DFT results

Calculations on rhombohedral GaInLi₃ [R3m] with PET-OMat-S (machine-learned potential) yield a lowest optical phonon at the zone centre (negative if imaginary) of 115.2 cm⁻¹.
Calculations on P substituting for Se (site 1 of 2) in triclinic WSeS [P-1] (1 out of 8) with PET-OMat-S+D3(BJ) (machine-learned potential) yield a substitution energy of 0.87 eV.
Calculations on Bi substituting for Te (next to 2 Mo and 1 Re) in MoReS2Te2 [Imm2] (12.5% Bi) with r²SCAN (remark: doubtful: the average over energy may be far from the value at the Fermi level itself, and can even change the other way) yield a density of states within about 0.4 eV of the Fermi level of 0.322 states/eV per atom.
With LDA, we obtain for hexagonal WNbS₂Se₂ [P-6m2] a density of states within about 0.4 eV of the Fermi level of 0.401 states/eV per atom.
Calculations on an orthorhombic Ag₃PS₄(100) slab [Pmn2₁] (t_film = 15.1 Å) with r²SCAN yield an electron affinity of 3.75 eV.
With LDA, we obtain for Ag3AuCd4Sb4 [P-43m] (remark: doubtful) a density of states within about 0.4 eV of the Fermi level of 0.345 states/eV per atom.
With PBEsol, we obtain for Pd2Au3Cu2Si3 [P2/m] a calculated band gap of 0.00 eV.
With PBE, we obtain for SnGe9 [Cm] a calculated gap between filled and empty levels of 0.000 eV.
With LDA, we obtain for Bi2Sb2S3TeSe2 [Pm] (remark: doubtful: it includes the strain energy of another functional's geometry) an energy of mixing from Bi2Sb2S3Te3 and Bi2Sb2S3Se3 in the R3m structure of 3.461 meV/atom.
With PBE, we obtain for a neutral Nb monovacancy in rhombohedral NbTaLi₂O₆ [R3] (40 atoms per supercell) a net spin moment of the cell of 5 μB and a largest spin moment on one atom of 0.815 μB.
Calculations on Au substituting for Pt in PtNiCu6 [P4/mmm] (1 in 4) with PET-OMat-S (machine-learned potential) yield a substitution energy of 0.31 eV.
With SevenNet-l3i5 (machine-learned potential), we obtain for orthorhombic Mo₄NbTa₂ [Fmm2] a shear modulus (Hill average) of 32.20 GPa, a Young's modulus (Hill average) of 92.20 GPa and a Poisson's ratio (Hill average) of 0.432.
Calculations on C substituting for N (site 3 of 4) in trigonal Ge₃N₄ [P31c] (1 out of 16) with PBE+D3 yield a net spin moment of the cell of 0.999 μB and a largest spin moment on one atom of 0.389 μB.
With PET-OMat-S (machine-learned potential), we obtain for Na3AgI4 [P-43m] a volume of 43.3 Å³ per atom.
Calculations on trigonal MnSiSb₂ [P3m1] with PBEsol yield a density of states within about 0.2 eV of the Fermi level of 0.499 states/eV per atom, a mean Fermi velocity of 4.031 10⁵ m/s, a spin polarisation near the Fermi level of -37.00 % and a largest spin moment on one atom of 3.488 μB.
With PBEsol, we obtain for a neutral Ti monovacancy in rhombohedral CrTiC₂ [R-3m] (vs. pure elements, 28 atoms/cell) a formation energy of 5.70 eV.
Calculations on an atomically thin sheet of rhombohedral BiSbTe₃ [R3m] (2 ML) with HSE06 (remark: doubtful) yield an electron affinity of 4.39 eV.
Calculations on monoclinic W₂VSi₆ [C2/m] with AM05 yield a calculated band gap of 0.00 eV.
With PBE, we obtain for a NaCl-type BaSe(001) slab (t_film = 6.7 Å) an ionization energy of 4.21 eV. When BaSe (cubic, Fm-3m) is measured, the ionisation energy is 4.7 eV (298 K, photoelectric threshold).
Calculations on a neutral Te monovacancy (5-fold site) in tetragonal LuTe₂ [P4/nmm] (supercell of 24 atoms, under tellurium-rich conditions) with PBEsol yield a formation energy of 3.31 eV.
With PBEsol, we obtain for monoclinic Ga₅InAs₆ [Cm] a calculated gap between filled and empty levels of 0.000 eV.
Calculations on an orthorhombic Cd₂MgTe₃(010) slab [Imm2] (t_film = 13.7 Å) with r2SCAN+rVV10 yield an electron affinity of 3.74 eV.
With PBE, we obtain for the (100) face of lautite (CuAsS) (t_film = 11.3 Å) an electron affinity of 4.14 eV.
Calculations on a neutral Fe-on-Mn antisite in MnFeNi6 [Fm-3m] (32-atom cell, from the pure elements) with PBEsol yield a formation energy of 0.01 eV.